{"formula": "Ba2CaPt7Al2", "sg": "C2/m", "case": "Ga_Al, sublattice concentration 1/6", "xc": "optB88-vdW", "N(E) within ~0.4 eV of E_F [states/eV per atom]": 0.388}
{"formula": "Ti8C4NO3", "sg": "R-3m", "case": "neutral V_Ti (next to 3 C, 1 N and 2 O), 32-atom cell, chemical potentials of the pure elements", "xc": "OFR2", "remark": "doubtful: it includes the strain energy of another functional's geometry", "formation energy E_f [eV]": 4.02}
{"formula": "BaPbAl4O8", "sg": "Pm", "xc": "DFT-LDA", "heat of formation [eV atom⁻¹]": -3.14}
{"formula": "MgZnO2", "sg": "I-42d", "case": "neutral V_O, referenced to the elemental phases, 32 atoms per supercell, biaxial ε_∥ = +0.75% in (001)", "xc": "MACE-MPA-0 (machine-learned potential)", "formation energy E_f [eV]": 5.26}
{"formula": "Sc2Ni3Si", "sg": "P63/mmc", "xc": "GGA-PBEsol", "elastic modulus C33 [GPa]": 304.1, "elastic modulus C44 [GPa]": 59.84, "Voigt-Reuss-Hill Poisson ratio ν_VRH": 0.274, "longitudinal sound velocity v_l (polycrystalline) [km/s]": 6.662, "transverse sound velocity v_t of the polycrystalline aggregate [km/s]": 3.717, "θ_D from elastic constants [K]": 518.6}
{"formula": "Pd3Ag5", "sg": "Cmmm", "case": "Au_Ag (site 2 of 3), sublattice concentration 1/20", "xc": "r²SCAN", "substitution energy [eV]": -0.18}
{"formula": "PbSnS2(010) surface", "sg": "Pmmn", "case": "11.7 Å slab", "xc": "HSE", "calculated direct gap E_g,dir [eV]": 1.508}
{"formula": "hexagonal Ga2S3", "sg": "P61", "case": "Ge_S (site 3 of 3), sublattice concentration 1/18", "xc": "r²SCAN+rVV10", "calculated maximum bandgap in the neighbourhood of the Fermi energy [eV]": 1.390, "calculated E_gap (HOMO-LUMO) [eV]": 1.390, "observed": "undoped Ga2S3 (Cc): band gap = 3.2 eV"}
{"formula": "Pt2AgSe4", "sg": "I41/amd", "case": "Pd_Pt, sublattice concentration 1/8", "xc": "MS-PBEl", "N(E) within ~0.4 eV of E_F [states/eV per atom]": 0.444}
{"formula": "Cs2LiMnO4", "sg": "Cmc21", "case": "N_O (site 2 of 3), sublattice concentration 1/16", "xc": "HSE03", "calculated maximum bandgap in the neighbourhood of the Fermi energy [eV]": 1.945, "calculated E_gap (HOMO-LUMO) [eV]": 1.945, "total spin moment per cell [μ_B]": 7, "maximum local spin moment [μ_B]": 1.629}
{"formula": "LaScHfPt2", "sg": "I-4m2", "xc": "vdW-DF3-opt1", "heat of formation [eV atom⁻¹]": -0.99}
{"formula": "ScPdAuAg", "sg": "I-4m2", "case": "neutral V_Ag, 32-site supercell", "xc": "HSEsol", "N(E) within ~0.4 eV of E_F [states/eV per atom]": 0.355}
{"formula": "SrMg2Ag4(100) surface", "sg": "I4/mmm", "case": "10.7 Å slab", "xc": "r²SCAN", "mean distance to the closest neighbouring atom [Å]": 2.838, "z_max − z_min of the slab's atomic positions [Å]": 9.807, "shortest interatomic distance [Å]": 2.735}
{"formula": "SrCdNi6O8", "sg": "Pm-3", "xc": "PET-OMAD-S (machine-learned potential)", "G_VRH [GPa]": 83.48, "Young's modulus (Voigt–Reuss–Hill average) [GPa]": 218.7, "max. Γ phonon freq. (computed cell) [cm-1]": 519.9, "ΔH_mix relative to CdNi3O4 (Pm-3n) and SrNi3O4 (Pm-3n) [meV per atom]": -3.354, "Voigt-Reuss-Hill Poisson ratio ν_VRH": 0.310, "longitudinal sound velocity v_l (polycrystalline) [km/s]": 6.588}
{"formula": "Ba2Ga3Al4Ge", "sg": "P-4m2", "case": "neutral Ga_Al (site 3 of 3), 40-atom cell, chemical potentials of the pure elements", "xc": "BEEF-vdW", "remark": "doubtful: it includes the strain energy of another functional's geometry", "formation energy E_f [eV]": -0.16}
{"formula": "Ti5C4N", "sg": "R-3m", "case": "Cl_C (site 2 of 2), sublattice concentration 1/16", "xc": "BLYP", "N(E) within ~0.4 eV of E_F [states/eV per atom]": 0.292}